With GGA-PBEsol, we obtain for Ba$_{2}$SiS$_{2}$Se$_{2}$ [#11] a total (electronic + ionic) dielectric constant of 11.8. Calculations on In$_{4}$BAs$_{3}$Sb$_{2}$ [#160] with GGA-PBEsol yield a heat of formation of 0.16 eV per atom. With PET-OMAD-S (machine-learned potential), we obtain for Al2In3N5 [Imm2] a θ$_{D}$ from elastic constants of 480.7 K. With r²SCAN, we obtain for Al$_{3}$BN$_{4}$ [#215] (at 4.5 GPa) a volume of 9.0 Å3/atom. Calculations on BSi2Sb [I-42d] with r²SCAN yield a D(E) averaged from about 0.2 eV below to about 0.2 eV above E$_{F}$ of 0.043 states/eV per atom. Calculations on AlRhF$_{6}$ [#148] (-3% uniaxial strain along [1-100]) with GGA-PBEsol yield a calculated minimum direct energy gap of 1.830 eV. With AM05, we obtain for Si$_{4}$S$_{7}$O [#1] a calculated E$_{gap}$ of 2.52 eV. Calculations on monoclinic KRb3Ge2As4 [Cm] with GGA-PBEsol (remark: doubtful) yield a total (electronic + ionic) dielectric constant of 11.9.